[r2SCAN+SOC] NiAu2CuSn2 (#71): D(E) averaged from about 0.2 eV below to about 0.2 eV above E_F = 0.411 states/eV per atom
[HSE06] CuGa7 (Fm-3m): D(E) averaged from about 0.2 eV below to about 0.2 eV above E_F = 0.267 states/eV per atom
[SCAN] Al5N4P (#119): D(E) averaged from about 0.2 eV below to about 0.2 eV above E_F = 0.046 states/eV per atom
[PBEsol] GeSiCSn (#156), pressurized to 10 GPa: D(E) averaged from about 0.2 eV below to about 0.2 eV above E_F = 0.069 states/eV per atom
[LDA] NbWIr6 (#187): D(E) averaged from about 0.2 eV below to about 0.2 eV above E_F = 0.448 states/eV per atom
[r2SCAN] CrB4 (#71), -0.8% biaxial strain parallel to (001): D(E) averaged from about 0.2 eV below to about 0.2 eV above E_F = 0.089 states/eV per atom, strain-induced change in total energy = 1.966 meV/atom, half-trace of the in-plane stress tensor (compression negative) = -5.524 GPa
[r2SCAN+SOC] FrAgF5 (C2/m), +1% biaxial strain in the (010) plane: D(E) averaged from about 0.2 eV below to about 0.2 eV above E_F = 0.074 states/eV per atom
[r2SCAN+rVV10] Fe2Pd3Cu (#123), in the Fe2Pd3Au lattice: D(E) averaged from about 0.2 eV below to about 0.2 eV above E_F = 0.663 states/eV per atom, DOS spin polarization near E_F = -58.29 %, largest single-site spin moment (m_max) = 3.359 Bohr magnetons
[LDA] VWS2Te2 (#156), in the NbWS2Te2 lattice: D(E) averaged from about 0.2 eV below to about 0.2 eV above E_F = 0.427 states/eV per atom, DOS spin polarization near E_F = -50.59 %, largest single-site spin moment (m_max) = 0.538 Bohr magnetons
[WC] BeCu2PbSe4 (#121), in the BeCu2GeSe4 lattice: D(E) averaged from about 0.2 eV below to about 0.2 eV above E_F = 0.296 states/eV per atom
[HSE06] HfMoCo4 (#216): D(E) averaged from about 0.2 eV below to about 0.2 eV above E_F = 1.101 states/eV per atom
[SG4] Ca2RhAuN (#123): D(E) averaged from about 0.2 eV below to about 0.2 eV above E_F = 0.383 states/eV per atom
[r2SCAN] Zr3RhSi3Ge2 (P-62m) (remark: doubtful): D(E) averaged from about 0.2 eV below to about 0.2 eV above E_F = 0.471 states/eV per atom
[LDA] LaAl4 (#139): D(E) averaged from about 0.2 eV below to about 0.2 eV above E_F = 0.492 states/eV per atom
[r2SCAN+SOC] SrZn2GaSi (#107): D(E) averaged from about 0.2 eV below to about 0.2 eV above E_F = 0.226 states/eV per atom
[r2SCAN] Ti6Al2C (#189): D(E) averaged from about 0.2 eV below to about 0.2 eV above E_F = 0.584 states/eV per atom
[optB88-vdW] HfNbSe3Te (#156): D(E) averaged from about 0.2 eV below to about 0.2 eV above E_F = 0.526 states/eV per atom
[r2SCAN+rVV10] Nb3Ni2 (#139): D(E) averaged from about 0.2 eV below to about 0.2 eV above E_F = 0.891 states/eV per atom
[LDA] Mo2Si (#140): D(E) averaged from about 0.2 eV below to about 0.2 eV above E_F = 0.776 states/eV per atom
[LDA] V2Os (P-3m1), on the lattice of Nb2Os: D(E) averaged from about 0.2 eV below to about 0.2 eV above E_F = 0.745 states/eV per atom
[HSE06] P2O2Te (I4/mmm): D(E) averaged from about 0.2 eV below to about 0.2 eV above E_F = 0.175 states/eV per atom
[MS0] MnNiPtAl (#216): D(E) averaged from about 0.2 eV below to about 0.2 eV above E_F = 0.675 states/eV per atom, ⟨v_F⟩ = 4.328 10⁵ m/s, DOS spin polarization near E_F = -53.41 %, largest single-site spin moment (m_max) = 3.893 Bohr magnetons
[LDA+U] CuC2N2Te2 (#2): D(E) averaged from about 0.2 eV below to about 0.2 eV above E_F = 0.101 states/eV per atom
[PBEsol] Ba3Sr (#225): D(E) averaged from about 0.2 eV below to about 0.2 eV above E_F = 1.474 states/eV per atom, ⟨v_F⟩ = 2.617 10⁵ m/s, direction-averaged Drude plasma frequency = 2.523 eV, ρ × λ (directional average) = 26.06 10⁻¹⁶ Ω m²
[PBEsol] Ta3TiW4 (Cmmm): D(E) averaged from about 0.2 eV below to about 0.2 eV above E_F = 0.993 states/eV per atom, G_Hill = 67.24 GPa, polycrystalline Young's modulus (Hill) = 184.9 GPa, ν (Hill average) = 0.375, speed of sound (longitudinal, polycrystalline) = 4.456 km/s, v_t (polycrystal) = 1.995 km/s
[PBEsol+SOC] Ba2RuZnO6 (Fm-3m), +2% uniaxial strain along [111], other dimensions held (remark: not the ground state): D(E) averaged from about 0.2 eV below to about 0.2 eV above E_F = 0.524 states/eV per atom, largest single-site spin moment (m_max) = 1.189 Bohr magnetons, highest atom-resolved orbital moment m_L in absolute value = 0.062 Bohr magnetons
[HSE06] Pt2CuAl3 (#164): D(E) averaged from about 0.2 eV below to about 0.2 eV above E_F = 0.166 states/eV per atom
[rMS-RPBEl] PtTe5 (#10), under +2.25% shear between [010] and [100]: D(E) averaged from about 0.2 eV below to about 0.2 eV above E_F = 0.270 states/eV per atom, strain-induced change in total energy = 1.493 meV/atom, shearing stress (τ) = 0.752 GPa
[PBEsol] CrCu3 (#225) (remark: not the ground state): D(E) averaged from about 0.2 eV below to about 0.2 eV above E_F = 0.637 states/eV per atom, ⟨v_F⟩ = 3.781 10⁵ m/s, DOS spin polarization near E_F = 11.56 %, G_Hill = 35.57 GPa, polycrystalline Young's modulus (Hill) = 98.47 GPa, C11 = 144.6 GPa
[vdW-DF2] Nb3MoCN2 (#71): D(E) averaged from about 0.2 eV below to about 0.2 eV above E_F = 0.443 states/eV per atom
[AM05] CaAuAl (#129): D(E) averaged from about 0.2 eV below to about 0.2 eV above E_F = 0.500 states/eV per atom
[AM05] MgSe2 (R-3m), +2.4% biaxial strain in the (0001) plane: D(E) averaged from about 0.2 eV below to about 0.2 eV above E_F = 0.078 states/eV per atom, strain-induced change in total energy = 7.275 meV/atom, half-trace of the in-plane stress tensor (compression negative) = 1.935 GPa